{"formula": "ordered InSe₀.₇₅S₀.₂₅", "sg": "P3m1, no. 156", "xc": "rev-vdW-DF2", "energy of formation [eV per atom]": -0.51}
{"formula": "alpha-SnO", "xc": "SevenNet-0 (machine-learned potential)", "remark": "doubtful: it includes the strain energy of another functional's geometry", "energy of formation [eV per atom]": -1.32, "observed": "formation enthalpy = -285.8 kJ/mol (romarchite)"}
{"formula": "SnGeTi₄O₁₂", "sg": "C2, no. 5", "xc": "LDA", "remark": "doubtful: it includes the strain energy of another functional's geometry", "energy of formation [eV per atom]": -2.68}
{"formula": "Mo₃NbS₈", "sg": "P6̄m2, no. 187", "xc": "PBEsol+D3(BJ)-ATM", "energy of formation [eV per atom]": -1.11}
{"formula": "Cu₂CoInF₇", "sg": "Imma, no. 74", "xc": "PBE+U", "energy of formation [eV per atom]": -2.02}
{"formula": "RuNiSi", "sg": "F4̄3m, no. 216", "xc": "PBEsol", "energy of formation [eV per atom]": 0.03}
{"formula": "PbSi5C6", "sg": "P3m1", "xc": "r2SCAN", "remark": "doubtful: it includes the strain energy of another functional's geometry", "energy of formation [eV per atom]": 0.09}
{"formula": "Zr₂TiSnTe₈", "sg": "P2/m, no. 10", "xc": "PBE", "energy of formation [eV per atom]": -0.62}
{"formula": "Na2Zn", "sg": "I4/mcm", "xc": "MACE-MPA-0 (machine-learned potential)", "remark": "doubtful: it relaxed to a cell whose proportions differ from the given one's by over 8%", "energy of formation [eV per atom]": 0.01}
{"formula": "Cs₆MnO₄", "sg": "P6₃mc, no. 186", "xc": "PBE+U", "energy of formation [eV per atom]": -1.32}
{"formula": "YInO3", "sg": "R3c", "xc": "PBE", "remark": "doubtful: it includes the strain energy of another functional's geometry", "energy of formation [eV per atom]": -2.54}
{"formula": "rhombohedral B4C", "sg": "R-3m", "xc": "r2SCAN+SOC", "energy of formation [eV per atom]": -0.07, "observed": "formation enthalpy = -71.13 kJ/mol (298 K)"}
{"formula": "NbWCo₄", "sg": "F4̄3m, no. 216", "xc": "PET-OMat-S (machine-learned potential)", "energy of formation [eV per atom]": -0.06}
{"formula": "HfCo₄Al₈", "sg": "I4/mmm, no. 139", "xc": "PBEsol", "energy of formation [eV per atom]": -0.51}
{"formula": "AgAlOSe", "sg": "R3m, no. 160", "xc": "PBE+D3(BJ)", "energy of formation [eV per atom]": -1.04}
{"formula": "PtMoS₄", "case": "2D sheet", "xc": "PBE", "energy of formation [eV per atom]": -0.21}
{"formula": "NbP₂", "sg": "P6/mmm, no. 191", "xc": "PET-OMAD-S (machine-learned potential)", "energy of formation [eV per atom]": 0.00}
{"formula": "rock-salt TiN", "sg": "Fm-3m", "xc": "r2SCAN+rVV10", "energy of formation [eV per atom]": -2.06, "observed": "formation enthalpy = -338.1 kJ/mol (cubic, 298 K)"}
{"formula": "TaSi₃C₄", "sg": "P3m1, no. 156", "xc": "PBEsol", "energy of formation [eV per atom]": -0.04}
{"formula": "CoGe", "sg": "F4̄3m, no. 216", "xc": "LAK", "remark": "doubtful: it includes the strain energy of another functional's geometry", "energy of formation [eV per atom]": 0.84}
{"formula": "ordered Ge₀.₆₂₅Si₀.₃₇₅", "sg": "P3m1, no. 156", "xc": "PBEsol", "energy of formation [eV per atom]": 0.02}
{"formula": "RuAu₄", "sg": "R3̄m, no. 166", "xc": "SevenNet-0 (machine-learned potential)", "energy of formation [eV per atom]": 0.22}
{"formula": "ordered AlSe₀.₂₅S₀.₇₅", "sg": "Pm, no. 6", "xc": "SevenNet-l3i5 (machine-learned potential)", "remark": "doubtful: it relaxed to a cell whose proportions differ from the given one's by over 8%", "energy of formation [eV per atom]": -0.80}
{"formula": "Ba₂ZrTiO₆", "sg": "Fm3̄m, no. 225", "case": "started as Fm-3m", "xc": "revPBE", "remark": "doubtful: it includes the strain energy of another functional's geometry", "energy of formation [eV per atom]": -2.99}